Calculated properties

compound	symmetry	case	theory	result
VPd2Ag	P4/mmm	Pt substituting for Pd, 1 in 16	DFT (r2SCAN)	lattice parameter along the a axis 2.772 Å; c-axis length 7.807 Å; mean dopant–neighbour distance over the 12 closest atoms 2.772 Å; volume change per atom 0.104 %
RuV3Zr2	P63/mmc	hafnium at the zirconium position, 1/12 substitution	DFT (r2SCAN)	lattice parameter along the a axis 5.276 Å; c-axis length 8.185 Å; mean dopant–neighbour distance over the 16 closest atoms 3.067 Å; volume change per atom -0.179 %